- Co(BrO₄)₂·6H₂O [P3̄m1, #164]: r2SCAN+rVV10 bulk over shear modulus 1.70, longitudinal sound speed 3.91 km/s, transverse sound speed 2.24 km/s, mean sound speed 2.49 km/s, Debye temperature 348 K, minimum lattice thermal conductivity 1.0 W/(m K)
- Mg3 Pd2 Sr4 [C2/m, #12]: r²SCAN (remark: metallic, and in good metals electrons carry most of the heat) bulk over shear modulus 2.07, longitudinal sound speed 3.33 km/s, transverse sound speed 1.80 km/s, mean sound speed 2.01 km/s, Debye temperature 190 K, minimum lattice thermal conductivity 0.39 W/(m K)
- Al5O6(BO3) [Cmc21]: r²SCAN bulk over shear modulus 2.07, longitudinal sound speed 9.88 km/s, transverse sound speed 5.36 km/s, mean sound speed 5.98 km/s, Debye temperature 802 K, minimum lattice thermal conductivity 2.3 W/(m K)
- Ag3 Au2 [Immm, #71]: r²SCAN (remark: metallic, and in good metals electrons carry most of the heat) bulk over shear modulus 4.16, longitudinal sound speed 3.44 km/s, transverse sound speed 1.47 km/s, mean sound speed 1.66 km/s, Debye temperature 191 K, minimum lattice thermal conductivity 0.53 W/(m K)
- Ni5 P1 Zn1 [P4/mmm, #123]: r²SCAN (remark: metallic, and in good metals electrons carry most of the heat) bulk over shear modulus 2.37, longitudinal sound speed 6.16 km/s, transverse sound speed 3.20 km/s, mean sound speed 3.58 km/s, Debye temperature 476 K, minimum lattice thermal conductivity 1.4 W/(m K)
- TiPdCuZn [F-43m]: r²SCAN (remark: metallic, and in good metals electrons carry most of the heat) bulk over shear modulus 3.98, longitudinal sound speed 4.99 km/s, transverse sound speed 2.16 km/s, mean sound speed 2.44 km/s, Debye temperature 302 K, minimum lattice thermal conductivity 0.89 W/(m K)
- In1 Rh4 Sn6 [I4̄2m, #121]: r²SCAN (remark: metallic, and in good metals electrons carry most of the heat) bulk over shear modulus 2.49, longitudinal sound speed 4.44 km/s, transverse sound speed 2.27 km/s, mean sound speed 2.54 km/s, Debye temperature 274 K, minimum lattice thermal conductivity 0.65 W/(m K)
- Al1 Ga1 Rh4 Sc2 [P4/mmm, #123]: r²SCAN (remark: metallic, and in good metals electrons carry most of the heat) bulk over shear modulus 1.95, longitudinal sound speed 6.01 km/s, transverse sound speed 3.32 km/s, mean sound speed 3.70 km/s, Debye temperature 449 K, minimum lattice thermal conductivity 1.2 W/(m K)